## Ti3Cu4 [I4/mmm], [001] axis strained uniaxially by +0.5%
MACE-MPA-0 (machine-learned potential) results
frequency of the lowest Γ-point optical mode (negative values denote imaginary frequencies): 106.5 cm⁻¹

## CuAuAl2S4 [I-4]
PBEsol+U results
remark: doubtful: the cell and its end members may not have kept one structure
CuAlS2–AuAlS2 mixing energy (I-42d endmembers as reference): -1.135 meV atom⁻¹

## WO3 (tungsten trioxide) [P-42_1m], ε_biax = +1.5% in the (001) plane
B3LYP results
frequency of the lowest Γ-point optical mode (negative values denote imaginary frequencies): 64.09 cm⁻¹

## Li2V2SeS5 [P1]
DFT (r2SCAN) results
E_form: -0.93 eV/atom

## Mo3S3Se2Te [P3m1]
GFN1-xTB (tight binding) results
remark: doubtful: it relaxed to a cell whose proportions differ from the given one's by over 8%
electronic density of states near the Fermi level (within about 0.2 eV): 0.578 states/eV per atom
Voigt–Reuss–Hill shear modulus: 25.12 GPa
E_VRH: 63.84 GPa
elastic tensor component C11: 90.28 GPa
elastic tensor component C12: 9.30 GPa
elastic tensor component C13: 31.66 GPa

## YZnNS [R-3m]
rVV10 results
calculated band-gap energy: 0.76 eV

## MgCd3S3Se [P3m1], ε_biax = +2.4% in the (0001) plane
PET-MAD-S 1.6 (machine-learned potential) results
cell volume per atom: 26.1 A^3/atom

## Pt3Ni2In [P4/mmm]
DFT-LDA results
remark: doubtful
E_form: -0.15 eV/atom

## LiSr2AgO4 [P4/mmm]
DFT (PBEsol) results
remark: doubtful
static k value: 13.9

## Zr4CN3 [Amm2]
SevenNet-l3i5 (machine-learned potential) results
bulk modulus K: 237 GPa

## Hf2W2N3 [Imm2]
MACE-MPA-0 (machine-learned potential) results
E_form: -0.88 eV/atom

## MgHgTe2 [C2/m]
DFT (PBEsol) results
frequency of the lowest Γ-point optical mode (negative values denote imaginary frequencies): -34.33 cm⁻¹